Calculated properties

DFT-r2SCAN predicts that EuTeO₄ (P2) has a Te–O nearest-neighbor distance of 1.89 Å and a Eu–O nearest-neighbor distance of 2.36 Å. DFT-r2SCAN gives AuSr₂O₂F (R3̄m) an Au–O nearest-neighbor distance of 2.01 Å, a Sr–O nearest-neighbor distance of 2.38 Å and a Sr–F nearest-neighbor distance of 2.78 Å. DFT-r2SCAN gives AuYCa₂ (P4mm) an Y–Au nearest-neighbor distance of 2.99 Å, a Ca–Au nearest-neighbor distance of 3.23 Å and a NN Ca–Ca separation of 3.67 Å. DFT-r2SCAN predicts that AlAg₂S₃ (Imm2) has an Al–S nearest-neighbor distance of 2.24 Å and an Ag–S nearest-neighbor distance of 2.46 Å.